Simulation summary

CsAlF4 (P-62m) by r²SCAN => electronic part of the relative permittivity (εel) 2.08, lowest zone-centre optical mode frequency 51 1/cm, top of the phonon spectrum at Γ with the LO–TO correction applied 730 1/cm
SnHgKF6 (#2) by r²SCAN => electronic part of the relative permittivity (εel) 2.47, lowest zone-centre optical mode frequency 24 1/cm, top of the phonon spectrum at Γ with the LO–TO correction applied 599 1/cm
TaLa2LiO6 (#148) by HSE => electronic part of the relative permittivity (εel) 4.25, lowest zone-centre optical mode frequency -61 1/cm, top of the phonon spectrum at Γ with the LO–TO correction applied 771 1/cm
AsO2 (#62) by HSE => electronic part of the relative permittivity (εel) 3.12, lowest zone-centre optical mode frequency 27 1/cm, top of the phonon spectrum at Γ with the LO–TO correction applied 992 1/cm
tetragonal CaSiO3 perovskite (#140) by r²SCAN => electronic part of the relative permittivity (εel) 3.55, lowest zone-centre optical mode frequency 15 1/cm, top of the phonon spectrum at Γ with the LO–TO correction applied 916 1/cm, average frequency of the IR-active modes 299 1/cm
ScTeCl (#59) by r²SCAN => electronic part of the relative permittivity (εel) 6.88
CuScSe2 (P3m1) by r²SCAN => electronic part of the relative permittivity (εel) 10.57, minimum optical vibrational frequency 83 1/cm, top of the phonon spectrum at Γ with the LO–TO correction applied 294 1/cm, largest principal refractive index 3.28, largest principal Born effective charge of Sc 4.65 e
ilmenite-type NbNaO3 (#148) by r²SCAN => electronic part of the relative permittivity (εel) 3.74, lowest zone-centre optical mode frequency 166 1/cm, top of the phonon spectrum at Γ with the LO–TO correction applied 812 1/cm